First-principles data

formula	space group	system	method	remark	ΔE (vs. C2/m phase) [meV atom⁻¹]
ordered Zr0.5Ti0.5N	R-3m, no. 166	-	PET-OMAD-S (machine-learned potential)	-	-14.88
TaAlO4	Pbcn, no. 60	-	DFT (LDA)	doubtful: it includes the strain energy of another functional's geometry	-40.78
ordered Mg0.5Zn0.5O	R-3m, no. 166	-	DFT-PBE	doubtful: it includes the strain energy of another functional's geometry	3.19
CaIrO3-type Ga2O3	-	-	DFT-PBE	doubtful: it includes the strain energy of another functional's geometry	216.2
VO2	Pnma	-	PET-OMat-S (machine-learned potential)	doubtful: it relaxed to a cell whose proportions differ from the given one's by over 8%	18.06
CoGe	P63/mmc, no. 194	-	DFT-PBE	doubtful: it includes the strain energy of another functional's geometry	51.83
ordered PbS0.5Se0.5	R-3m, no. 166	-	SevenNet-l3i5 (machine-learned potential)	-	-1.12
MoAs2	C2/m, no. 12	started as C2	WC	doubtful: it includes the strain energy of another functional's geometry	0.04
trigonal Se	P3121	-	PBEsol+D3(BJ)	doubtful: it relaxed to a cell whose proportions differ from the given one's by over 8%	-64.94
BiI	Fm-3m, no. 225	-	optB88-vdW	doubtful: it includes the strain energy of another functional's geometry	535.2
TaSrNO2	Ama2, no. 40	-	AM05	doubtful: it includes the strain energy of another functional's geometry	-17.94
Ti3NbO8	P2/m, no. 10	-	DFT-PBE	doubtful: it includes the strain energy of another functional's geometry	-3.05
FeNi	R-3m, no. 166	-	PET-OMat-S (machine-learned potential)	-	11.98
M-YTaO4	C2/c	-	MACE-MPA-0+D3(BJ) (machine-learned potential)	-	-98.36
BiS2	P63/mmc, no. 194	-	DFT (LDA)	doubtful: it includes the strain energy of another functional's geometry	357.9
SnPbS2	Pmc21, no. 26	-	vdW-DF-cx	-	5.14
anatase TiO2	I41/amd	-	MACE-MPA-0+D3(BJ) (machine-learned potential)	-	-3.64
TaTe2	P63/mmc, no. 194	-	r²SCAN+rVV10	doubtful: it includes the strain energy of another functional's geometry	34.59
TiMo	Pm-3m	-	LAK	doubtful: it includes the strain energy of another functional's geometry	-64.78
ordered Mg0.75Zn0.25O	Cmmm, no. 65	-	SevenNet-l3i5+D3(BJ) (machine-learned potential)	-	1.94
InTe	P-6m2, no. 187	-	MACE-MPA-0+D3(BJ) (machine-learned potential)	-	-13.14
Ta2O5	C2/m	started as C2	DFT (LDA)	-	0.01
Bi-V	-	-	DFT-PBE	doubtful: it includes the strain energy of another functional's geometry	79.71
SnAl	Pm-3m, no. 221	-	PBE+D3(BJ)	doubtful	39.08